Calculated properties

compound, symmetry, functional, volume [Å^3/atom]
ordered SnSe₀.₅Te₀.₅, "C2/m, no. 12", DFT (LDA), 28